DFT results

Within r²SCAN, one excess Ba atom in methyl-terminated silicate glass (SiCOH) having 2 methyl groups per 3 Si atoms (charge 0, mean over cells' lowest sites) (remark: the glass is a bond-switching model) is found to have a Bader effective charge of Ba, positive for electron loss of 1.65 e and a net spin moment of 0 μ_B.